First-principles data

r2SCAN+rVV10 with HSE06 band edges predicts that interstitial Se in Tl3BSe3 [P21/m] has a zero-phonon transition energy for electron capture by the q = -1 defect of 0.67 eV, a relaxation energy E_rel (electron capture, initial charge -1) of 0.38 eV, a mean phonon energy ħω for electron capture at q = -1 of 18 meV, a S (Huang–Rhys, lower bound) for e⁻ capture at q = -1 of 20.7 and a classical electron capture barrier ΔEb (initial charge -1) of 0.06 eV. r²SCAN gives the (0 0 1) Sc5HfN4 surface [C2/m, #12] (Sc-terminated, with Sc and N beneath) an electron work function of 3.6 eV. HSE06 predicts that B incorporated on the Mg sublattice in rocksalt MgO has a (+/0) thermodynamic transition level above the valence band edge of 5.66 eV, a donor ionization energy (+/0) of 0.89 eV, an acceptor ionization energy (0/-) of 6.26 eV and a (0/-) thermodynamic transition level below the conduction band edge of 0.28 eV. HSE06 predicts that interstitial O in Hf3TiO8 [I-42m] has a (0/2-) thermodynamic transition level above the valence band edge of 2.52 eV and a (0/2-) thermodynamic transition level below the conduction band edge of 2.64 eV. HSE06 predicts that Li incorporated on the Mg sublattice in Mg4HgS5 [R3m, #160] (site 3a at 0 0 0) (remark: further charges may be stable) has a (+/-) thermodynamic transition level above the valence band edge of 0.21 eV and a (+/-) thermodynamic transition level below the conduction band edge of 2.07 eV. r2SCAN with HSE06 band edges predicts that Zr on La's site in La2WO6 [Pmn21] (site 2a at 0 0.04 0) (remark: further charges may be stable) has a number of unpaired electrons per defect of charge +1 of 0.00 and a number of unpaired electrons per defect of charge 0 of 1. HSE06 predicts that O incorporated on the P sublattice in Mg2SnGeP4 [I-4, #82] has a (+/0) thermodynamic transition level above the valence band edge of 0.79 eV, a donor ionization energy (+/0) of 1.49 eV, an acceptor ionization energy (0/-) of 1.18 eV and a (0/-) thermodynamic transition level below the conduction band edge of 1.10 eV. HSE06 gives a P monovacancy in Sn2P2Se6 [P21/c, #14] a (+/-) thermodynamic transition level above the valence band edge of 0.90 eV and a (+/-) thermodynamic transition level below the conduction band edge of 0.81 eV.